First-principles data

DFT (r2SCAN) gives La_Ti in a stack of (010)-oriented m-ZrO2 between (001)-oriented TiN electrodes with an O excess of 5.5 nm⁻² (in the electrode's outer plane at interface 1, at a site bonded to 5 N + 1 O, 9.2×10¹³ per cm²) (remark: one site in one model) a length of the La atom's shortest bond, to O of 2.19 Å and a Bader charge of the La atom of 1.94 e.